Relaxed structures from a DFT study of interstitial H near the interface of SiO2 on Si0.5Ge0.5(001) strained to Si

They can include metastable forms and reference structures, such as a clean host or a free molecule. Learned potentials proposed many of the starting structures, and made any amorphous part.

A periodic cell (Ge88H13O138Si178, charge -1), relaxed in HSE06:
417
Lattice="10.8886 10.8886 0 -10.8886 10.8886 0 0.5626 0.159 30.5215" pbc="T T T"
O 2.85 8.168 0.131
O -8.023 8.168 0.154
O -2.543 2.667 0.284
O -2.518 13.563 0.276
H 1.582 4.23 0.528
Si 1.672 7.082 0.528
Si -6.947 9.328 0.638
Si 3.946 9.292 0.648
Si -6.476 14.979 0.589
Si 4.416 15.043 0.64
Si 1.701 17.976 0.606
Si -9.554 12.107 0.706
Si 1.335 12.105 0.724
Si -1.478 3.798 0.843
Si -3.368 7.341 0.799
Si -1.727 9.105 0.772
Si -3.614 12.438 0.781
Si 7.274 12.414 0.791
Si -3.41 18.234 0.805
Si -1.759 19.989 0.764
Si -1.451 14.675 0.867
Si 2.47 5.07 1.457
Ge -5.261 8.229 1.949
Si 2.821 16.295 1.882
Si -2.583 5.491 2.049
Ge 0.16 8.221 1.977
Ge 5.576 8.162 2.002
Si -8.074 10.871 2.027
Si 2.813 10.85 2.025
Si -2.584 16.382 2.031
Ge 0.132 19.117 1.977
Ge 0.098 2.625 2.147
Si -2.601 10.825 2.124
Si 8.266 10.803 2.143
Ge -5.165 13.698 2.078
Ge 5.706 13.67 2.067
Ge 0.116 13.515 2.175
Ge 4.056 6.622 3.209
Ge -6.677 6.777 3.323
Si 1.532 4.058 3.383
Ge -1.158 6.792 3.447
Si -9.397 9.546 3.439
Ge -6.671 12.286 3.374
Ge 4.208 12.265 3.379
Si 1.545 14.967 3.391
Ge -1.178 17.684 3.448
Si -3.885 4.148 3.492
Si 1.513 9.524 3.458
Si 6.857 9.526 3.478
Si -4.001 9.554 3.486
Ge 9.615 12.158 3.541
Si -3.886 15.067 3.509
Ge -1.263 12.162 3.571
Si 2.937 8.144 4.733
Ge 0.206 5.394 4.85
Ge 5.527 5.503 4.814
Si -8.015 8.177 4.761
Si -2.576 8.194 4.801
Si -7.995 13.672 4.803
Si 2.881 13.651 4.804
Ge 0.182 16.28 4.849
Ge 5.554 16.326 4.845
Si -2.592 19.086 4.81
Si -2.565 2.761 4.862
Ge 0.155 10.801 4.924
Ge -5.349 10.902 4.869
Ge 5.538 10.887 4.876
Si -2.573 13.661 4.865
Ge 0.148 21.713 4.921
Si -1.212 4.076 6.245
Ge -3.907 6.82 6.229
Ge 1.598 6.822 6.21
Si -6.728 9.519 6.218
Si 4.149 9.512 6.221
Ge -9.331 12.273 6.225
Ge 1.547 12.26 6.236
Si -6.672 15 6.227
Si 4.189 14.978 6.242
Ge -3.911 17.702 6.236
Ge 1.573 17.693 6.224
Si -1.272 9.491 6.275
Ge -3.921 12.279 6.256
Ge 6.967 12.274 6.251
Si -1.22 14.96 6.258
Si -1.275 20.388 6.265
Si -2.573 5.404 7.621
Si 2.881 5.422 7.649
Ge -5.313 8.215 7.631
Ge 0.156 8.162 7.629
Ge 5.578 8.219 7.631
Si -8.041 10.855 7.633
Si 2.852 10.853 7.639
Ge -5.306 13.67 7.648
Si -2.574 16.299 7.629
Ge 0.144 19.06 7.632
Ge 0.159 2.745 7.661
Si -2.592 10.865 7.653
Si 8.297 10.866 7.654
Ge 0.157 13.631 7.666
Ge 5.584 13.661 7.651
Si 2.875 16.309 7.66
Si 1.553 4.079 9.048
Ge -1.233 6.773 9.031
Si 1.513 9.521 9.037
Ge -6.702 12.257 9.014
Ge 4.183 12.257 9.022
Si 6.991 14.979 9.048
Ge -1.234 17.663 9.038
Si 1.514 20.411 9.036
Ge 4.208 6.818 9.063
Si -3.937 9.545 9.051
Si 6.951 9.545 9.052
Ge -1.254 12.244 9.073
Ge 9.636 12.247 9.069
Si -3.897 14.979 9.051
Si 1.548 14.964 9.056
Ge 4.207 17.706 9.067
Si 2.885 2.746 10.448
Ge 0.155 5.386 10.449
Si -2.59 8.169 10.398
Si 8.298 8.172 10.401
Ge -5.329 10.898 10.445
Ge 5.561 10.898 10.447
Si 2.85 8.211 10.457
Ge 0.144 10.84 10.467
Si -2.589 13.647 10.479
Si 2.886 13.637 10.455
Si 8.3 13.647 10.477
Ge -5.274 16.309 10.462
Ge 0.155 16.278 10.455
Ge 5.616 16.307 10.464
Si 2.847 19.101 10.458
Ge 0.144 21.73 10.466
Si -1.288 9.486 11.809
Si 9.601 9.488 11.81
Si -6.723 9.583 11.846
Si 4.165 9.582 11.847
Ge -9.323 12.238 11.849
Si -1.227 4.076 11.873
Si 4.226 4.078 11.853
Ge -3.878 6.81 11.87
Ge 1.544 6.778 11.854
Ge 1.565 12.237 11.851
Ge -3.972 12.291 11.884
Ge 6.917 12.291 11.885
Si -1.227 14.964 11.875
Si 4.227 14.967 11.858
Ge -3.879 17.698 11.87
Ge 1.546 17.666 11.858
Ge 0.176 2.724 13.247
Ge 0.067 8.122 13.21
Ge -5.314 8.245 13.187
Ge 5.575 8.245 13.187
Si -2.658 10.803 13.176
Si 8.231 10.803 13.177
Ge 0.176 13.613 13.248
Ge 0.067 19.011 13.211
Si -2.542 5.415 13.287
Si 2.921 5.407 13.255
Si -8.021 10.889 13.324
Si 2.868 10.888 13.325
Si -2.543 16.304 13.288
Si 2.921 16.297 13.26
Ge -5.337 13.687 13.371
Ge 5.552 13.686 13.375
Ge -1.275 12.139 14.504
Ge 9.613 12.139 14.504
Si 1.593 4.063 14.635
Ge 4.264 6.856 14.623
Si 1.462 9.449 14.554
Si 1.592 14.95 14.637
Ge 4.264 17.745 14.625
Si 1.463 20.338 14.553
Si -3.979 9.536 14.653
Si 6.911 9.534 14.655
Si -3.87 15.035 14.732
Si 7.019 15.035 14.733
Ge -1.25 6.784 14.759
Ge -6.723 12.288 14.825
Ge 4.165 12.285 14.829
Ge -1.25 17.672 14.76
Si 0.051 10.722 15.864
Si 0.053 21.611 15.863
Si 2.801 8.172 15.971
Si -2.516 13.547 15.954
Si 8.372 13.546 15.955
Si 2.8 19.062 15.972
Ge 0.249 5.379 16.067
Ge -5.07 5.714 16.113
Ge 5.821 5.717 16.113
Si -2.643 8.235 16.076
Si 8.248 8.234 16.078
Ge 0.249 16.266 16.069
Si 3.009 2.996 16.216
Ge -5.267 10.881 16.166
Ge 5.622 10.877 16.169
Si 3.005 13.88 16.22
O 1.083 0.875 16.593
O 1.078 11.763 16.6
Si -0.808 3.61 17.224
Si -0.81 14.498 17.227
Si 4.231 4.604 17.345
Si 4.228 15.49 17.347
Si 1.829 6.574 17.379
Si -6.903 9.606 17.358
Si 3.986 9.599 17.362
Si -1.46 9.749 17.353
Si 9.43 9.749 17.353
Si -3.572 12.055 17.406
Si 7.316 12.052 17.406
Si 1.829 17.462 17.38
Si 0.801 2.008 17.715
O 2.291 2.661 17.707
Si 0.797 12.894 17.724
O 2.287 13.548 17.712
Ge -3.952 7.178 17.776
Ge 6.942 7.176 17.782
O 3.07 5.637 17.898
O -2.471 10.935 17.898
O 8.419 10.934 17.898
O 3.069 16.525 17.898
H -7.812 10.565 18.043
H 3.078 10.558 18.047
H -1.235 4.015 18.574
O -5.87 14.859 18.621
H -1.245 14.907 18.574
O 5.016 14.856 18.623
O 1.102 7.199 18.693
O -0.898 8.947 18.67
O -4.079 12.902 18.705
O 6.807 12.898 18.705
O 1.1 18.085 18.694
O -0.898 19.835 18.67
Si 5.337 8.547 18.9
Si -5.555 8.553 18.893
O 0.326 1.239 19.055
O 0.323 12.124 19.064
O -3.342 4.469 19.407
Si -0.253 7.664 19.426
Si -4.568 14.289 19.375
Si 6.322 14.288 19.371
O -3.344 15.36 19.426
Si -0.252 18.554 19.429
O -1.292 6.41 19.463
O -1.292 17.3 19.476
Si -2.871 6.018 19.645
O -4.95 9.839 19.738
O 5.936 9.84 19.737
Si -2.871 16.908 19.661
O -6.146 7.534 20.042
O 4.763 7.526 20.056
Si 0.044 1.248 20.638
Si 0.044 12.131 20.648
O 0.164 8.142 20.912
O -5.048 13.985 20.871
O 5.853 13.992 20.872
O 0.171 19.038 20.911
O -1.542 12.076 21.022
O 9.346 12.072 21.007
O 0.677 2.609 21.197
O -3.136 6.308 21.232
Si -5.239 10.399 21.233
Si 5.653 10.401 21.233
O -10.173 10.784 21.237
O 0.708 10.775 21.248
O 0.687 13.489 21.204
O -3.131 17.2 21.249
O -6.233 11.666 21.292
O 4.666 11.674 21.294
O -7.626 13.844 21.537
O 3.274 13.851 21.534
Si -6.318 7.667 21.65
Si 4.582 7.668 21.663
Si -6.165 13.22 21.74
Si 4.734 13.227 21.741
O -3.838 10.89 21.841
O 7.058 10.879 21.839
O 1.607 4.966 21.92
Si 0.049 9.433 21.876
O 1.611 15.849 21.925
Si 0.064 20.331 21.871
O 3.063 7.26 22.019
O 3.051 18.154 22.014
Si 1.792 3.348 22.09
O -5.941 9.192 22.063
O 4.945 9.199 22.065
O -1.53 9.705 22.12
O 9.374 9.712 22.127
Si -2.286 11.133 22.123
Si 8.609 11.136 22.116
Si 1.802 14.232 22.091
O -5.353 6.666 22.459
O 5.55 6.684 22.489
Si -3.858 6.107 22.672
Si -3.848 16.995 22.692
Si 2.346 6.07 22.842
Si 2.34 16.963 22.842
O -3.888 4.555 23.151
O -3.895 15.439 23.152
O 0.778 9.148 23.277
O -5.652 13.398 23.264
O 5.244 13.407 23.267
O 0.808 20.052 23.265
O 1.527 2.832 23.592
O 3.478 5.235 23.636
O -2.146 11.816 23.57
O 8.745 11.834 23.555
O 1.547 13.712 23.593
O 3.482 16.146 23.641
O -3.161 6.978 23.843
O 1.355 6.693 23.943
O 1.336 17.585 23.933
O -3.139 17.841 23.876
Si -4.673 14.376 24.106
Si 6.227 14.382 24.109
H 1.952 3.254 24.342
H 1.98 14.135 24.339
Si 0.671 8.058 24.461
Si 0.684 18.967 24.45
O -0.856 7.723 24.771
O -0.851 18.679 24.769
O -3.663 13.441 24.946
O 7.234 13.445 24.95
Si -2.778 12.09 25.021
Si 8.117 12.091 25.011
Si 3.929 5.111 25.171
Si -2.302 7.205 25.195
O -5.554 15.218 25.167
O 5.344 15.226 25.169
Si 3.938 16.004 25.172
Si -2.274 18.116 25.215
O 7.215 10.805 25.448
O -3.676 10.806 25.472
O 4.085 6.573 25.817
O 1.369 8.632 25.777
O 2.756 15.11 25.835
O 4.087 17.456 25.843
O 1.405 19.523 25.761
O 2.745 4.237 25.856
O -2.2 5.786 25.978
O -1.537 12.342 26.02
O 9.364 12.324 26.009
O -2.1 16.714 26.018
O -2.923 8.353 26.16
O 7.966 8.362 26.178
O -5.432 8.833 26.245
O 5.457 8.83 26.229
Si 6.899 9.555 26.442
H -8.042 10.608 26.402
H 2.841 10.595 26.374
Si -3.981 9.544 26.452
O 0.799 2.677 26.698
O 0.802 13.557 26.683
Si -6.322 7.658 26.939
Si 4.566 7.654 26.921
Si -8.729 9.433 26.946
Si 2.155 9.43 26.941
Si -0.703 2.227 27.147
Si 2.068 14.447 27.139
Si 2.07 3.56 27.163
Si -0.698 13.119 27.153
O -1.517 3.6 27.459
Si -1.891 5.183 27.452
O 3.261 8.385 27.541
O -1.48 14.506 27.486
Si -1.866 16.086 27.493
O -7.628 8.388 27.558
O -7.698 13.505 27.834
O 3.178 13.516 27.84
O 6.929 10.173 27.942
O -5.528 15.024 27.892
O 5.359 15.042 27.933
O -0.64 6.04 28.044
O -5.456 6.832 28.039
O 5.426 6.817 28.016
O -3.924 10.131 27.965
O 1.077 20.813 28.044
O 1.102 9.945 28.057
O 1.651 15.638 28.13
O 1.649 4.731 28.175
O -5.44 12.297 28.166
O -0.652 16.925 28.19
O -3.233 5.38 28.328
O 5.415 12.346 28.287
O -3.241 16.265 28.31
O -0.521 12.06 28.37
O 10.362 12.057 28.368
Si -6.226 13.675 28.48
Si 4.619 13.725 28.537
Si -4.825 16.323 28.585
Si 6.074 16.343 28.61
Si 0.566 5.569 29.035
Si -4.695 11.114 29
Si 6.177 11.114 29.027
Si 0.15 10.756 29.082
Si 11.031 10.75 29.076
Si 0.611 16.421 29.081
O 1.337 6.815 29.714
O -0.954 9.746 29.712
O 9.922 9.747 29.71
O -5.775 10.233 29.83
O 5.115 10.21 29.842
O 1.443 17.604 29.797
H -3.09 7.248 29.891
H -3.117 18.133 29.895
O -3.643 11.832 29.984
O 7.262 11.794 29.999
O -0.168 4.588 30.072
O -6.293 13.907 30.071
O 4.438 14.056 30.11
O 0.013 15.385 30.148
H 2.547 2.24 30.246
O -5.089 16.231 30.18
O 5.808 16.269 30.211
H 2.503 13.157 30.262
O -9.891 11.208 30.358
O 0.98 11.224 30.378
